Compound; Symmetry; System; Theory; B0 [GPa]
Rb2Sn2AsBi; P3m1, trigonal; lattice parameters set to Rb2Sn2SbBi values; PBEsol; 17
KRuF2Cl2; P4/mmm, tetragonal; -; MACE-MPA-0 (machine-learned potential); 49
TlSiP; R3m, rhombohedral; -; PBEsol; 64
BaSrAgP; F-43m; -; PET-MAD-S 1.6 (machine-learned potential); 39
PtBi; P63/mmc; on the lattice of PtSb; PET-OMat-S (machine-learned potential); 163
CoPd; Pmma, orthorhombic; at 20 GPa; PET-OMat-S (machine-learned potential); 368
PbCuPt2O6; Cmmm, orthorhombic; -; MACE-MPA-0 (machine-learned potential); 137
TiIr2; Pnma; -; HSE06; 297